According to HSE06, polar orthorhombic (Pca21) Hf0.5Zr0.5O2 with Mg on 6.25% of the cation sites and Ta on 12.5% of the cation sites (stress-free, one quasi-random Hf13Zr13Ta4Mg2O64 cell, single domain, axis 1 the long one and 3 along the polarization as counted from fluorite) (remark: not checked against measurements) has a C11 of 311 GPa, a C22 of 393 GPa, a C33 of 388 GPa, a C23 of 123 GPa, a C13 of 79 GPa and a C12 of 118 GPa.
According to PBEsol, ZrO2:Sn (Pca2₁, Sn on 6.25% of cation sites) ((001) film at -2% biaxial strain, one quasi-random Zr30Sn2O64 cell, single domain, axis 1 the long one and 3 along the polarization as counted from fluorite) (remark: not checked against measurements) has a C11 of 420 GPa, a C22 of 377 GPa, a C33 of 389 GPa, a C23 of 143 GPa, a C13 of 130 GPa and a C12 of 188 GPa.
According to r2SCAN, polar orthorhombic (Pca21) Hf0.5Zr0.5O2 with Zn on 3.12% of the cation sites and compensating vacancies on 1.56% of the O sites ((111) film at +2% biaxial strain, one quasi-random Zr16Hf15ZnO63 cell, single domain, axis 1 the long one and 3 along the polarization as counted from fluorite) (remark: not checked against measurements) has a C11 of 245 GPa, a C22 of 362 GPa, a C33 of 367 GPa, a C23 of 111 GPa, a C13 of 62 GPa and a C12 of 84 GPa.
According to PBEsol, Sr/Ge co-substituted wurtzite GaN with cation-site fractions of 4.17% Sr and 4.17% Ge (stress-free, one quasi-random Ga44Sr2Ge2N48 cell, single domain) (remark: not checked against measurements) has a C11 of 314 GPa, a C12 of 122 GPa, a C13 of 96 GPa, a C33 of 346 GPa and a C44 of 83 GPa.
According to LDA, ZrO2 (polar orthorhombic, No. 29) doped with La on 6.25% of cation sites and Cl on 3.12% of anion sites (stress-free, one quasi-random Zr30La2O62Cl2 cell, single domain, axis 1 the long one and 3 along the polarization as counted from fluorite) (remark: not checked against measurements) has a C11 of 357 GPa, a C22 of 345 GPa, a C33 of 323 GPa, a C23 of 115 GPa, a C13 of 108 GPa and a C12 of 150 GPa.
According to PBEsol, polar orthorhombic (Pca2_1) Hf0.5Zr0.5O2, Gd on 6.25% of cation sites, Si on 3.12% of cation sites, compensating O vacancies on 1.56% of O sites (stress-free, one quasi-random Zr15Hf14Gd2SiO63 cell, single domain, axis 1 the long one and 3 along the polarization as counted from fluorite) (remark: not checked against measurements) has a C11 of 324 GPa, a C22 of 358 GPa, a C33 of 361 GPa, a C23 of 123 GPa, a C13 of 113 GPa and a C12 of 131 GPa.
At the r²SCAN+rVV10 level, polar orthorhombic (Pca21) HfO2 with Si on 6.25% of the cation sites and Ti on 6.25% of the cation sites (stress-free, one quasi-random Hf28Si2Ti2O64 cell, single domain, axis 1 the long one and 3 along the polarization as counted from fluorite) (remark: not checked against measurements; the polar phase is strongly distorted) shows a C11 of 251 GPa, a C22 of 401 GPa, a C33 of 367 GPa, a C23 of 147 GPa, a C13 of 59 GPa and a C12 of 131 GPa.
According to PBEsol, oxygen-deficient ferroelectric o-phase Hf0.5Zr0.5O2 (Pca2_1), uncompensated, O-site vacancy fraction 3.12% ((001) film at -2% biaxial strain, one quasi-random Hf16Zr16O62 cell, single domain, axis 1 the long one and 3 along the polarization as counted from fluorite) (remark: not checked against measurements) has a C11 of 429 GPa, a C22 of 377 GPa, a C33 of 374 GPa, a C23 of 139 GPa, a C13 of 138 GPa and a C12 of 196 GPa.
At the LDA level, Pca2_1 HfO2:Ca with 3.12% Ca on the cation sublattice and 1.56% compensating plus 3.12% uncompensated V_O on the O sublattice (stress-free, one quasi-random Hf31CaO61 cell, single domain, axis 1 the long one and 3 along the polarization as counted from fluorite) (remark: not checked against measurements) shows a C11 of 396 GPa, a C22 of 383 GPa, a C33 of 371 GPa, a C23 of 134 GPa, a C13 of 133 GPa and a C12 of 164 GPa.
At the LDA level, polar orthorhombic (Pca21) HfO2 with Sc on 6.25% of the cation sites and Mo on 3.12% of the cation sites (stress-free, one quasi-random Hf29Sc2MoO64 cell, single domain, axis 1 the long one and 3 along the polarization as counted from fluorite) (remark: not checked against measurements) shows a C11 of 409 GPa, a C22 of 406 GPa, a C33 of 393 GPa, a C23 of 136 GPa, a C13 of 126 GPa and a C12 of 162 GPa.
At the r2SCAN level, Hf0.5Zr0.5O2 (polar orthorhombic, No. 29) doped with Y on 6.25% of cation sites and H on 3.12% of anion sites (stress-free, one quasi-random Hf15Zr15Y2O62H2 cell, single domain, axis 1 the long one and 3 along the polarization as counted from fluorite) (remark: not checked against measurements) shows a C11 of 357 GPa, a C22 of 389 GPa, a C33 of 384 GPa, a C23 of 128 GPa, a C13 of 106 GPa and a C12 of 138 GPa.
At the r²SCAN+rVV10 level, wurtzite GaN with Nd on 33.3% of the cation sites (stress-free, one quasi-random Ga32Nd16N48 cell, single domain) (remark: not checked against measurements) shows a C11 of 199 GPa, a C12 of 112 GPa, a C13 of 110 GPa, a C33 of 225 GPa and a C44 of 45 GPa.
According to HSE06, ZrO2 (polar orthorhombic, No. 29) doped with Y on 6.25% of cation sites and Cl on 3.12% of anion sites (stress-free, one quasi-random Zr30Y2O62Cl2 cell, single domain, axis 1 the long one and 3 along the polarization as counted from fluorite) (remark: not checked against measurements) has a C11 of 314 GPa, a C22 of 359 GPa, a C33 of 352 GPa, a C23 of 112 GPa, a C13 of 82 GPa and a C12 of 117 GPa.
At the r²SCAN+rVV10 level, polar orthorhombic (Pca21) Hf0.25Zr0.75O2 with Ga on 6.25% of the cation sites and compensating vacancies on 1.56% of the O sites (stress-free, one quasi-random Zr23Hf7Ga2O63 cell, single domain, axis 1 the long one and 3 along the polarization as counted from fluorite) (remark: not checked against measurements) shows a C11 of 328 GPa, a C22 of 387 GPa, a C33 of 393 GPa, a C23 of 132 GPa, a C13 of 102 GPa and a C12 of 131 GPa.
According to r²SCAN+rVV10, wurtzite-type GaN containing 2.08 at.% substitutional phosphorus on an anion basis (stress-free, Ga48PN47 cell, single domain) (remark: not checked against measurements) has a C11 of 357 GPa, a C12 of 134 GPa, a C13 of 96 GPa, a C33 of 396 GPa and a C44 of 95 GPa.
At the r2SCAN level, polar orthorhombic (Pca21) Hf0.5Zr0.5O2 with Ba on 6.25% of the cation sites and compensating vacancies on 3.12% of the O sites ((001) film at 0% biaxial strain, one quasi-random Hf15Zr15Ba2O62 cell, single domain, axis 1 the long one and 3 along the polarization as counted from fluorite) (remark: not checked against measurements) shows a C11 of 329 GPa, a C22 of 325 GPa, a C33 of 340 GPa, a C23 of 106 GPa, a C13 of 96 GPa and a C12 of 117 GPa.